First-principles data

Within GGA-PBEsol, Bi₂La (Cmce) is found to have a cell length a of 6.552 Å, a lattice parameter b of 6.451 Å, a c-axis length of 18.05 Å, a ρ_calc of 9.694 g/cm³, an avg. NN distance rNN of 3.193 Å and a shortest La–neighbor distance in the first coordination shell of 3.268 Å.